First-principles data

Q: What does optB88-vdW//rev-vdW-DF2 give for O* + HBr* → Br* + OH* on Mo(110) (remark: not checked against measurements)?
A: The reaction energy at infinite separation of the adsorbed species is -1.44 eV.

Task: estimate the r2SCAN+rVV10 result for the reaction ZnEt2 → ZnEt* + Et* (dissociative adsorption) on O(2×2)/Ru(0001) (θ = 0.25 ML, hcp hollow) (1.01 nm² cell) (remark: not checked against measurements).
Answer: energy of reaction, from isolated reactants to product -2.12 eV and reaction energy relative to the separated reactants, product at the best site found -2.19 eV

Task: estimate the r2SCAN+rVV10//rev-vdW-DF2 result for IrO(CH2CHCH2)* → Ir(CH2CHCH2)* + O* on Ir(211) (remark: this method puts whole depositions too far uphill).
Answer: reaction energy at infinite separation of the adsorbed species -0.75 eV

Q: What does ωB97M-V//r2SCAN+rVV10 give for the reaction ethanedithiol → C2H5S2* + H* (by S-H scission, opening one of the surface's Si-O bonds; ethanedithiol = 1,2-ethanedithiol) on amorphous SiO2 with 4.1 OH per nm² (1.45 nm² cell) (remark: not checked against measurements; one patch of a glass that a learned potential made; the slab has a lower form)?
A: The reaction energy with the products still adsorbed, referenced to the separated reactants is -0.50 eV.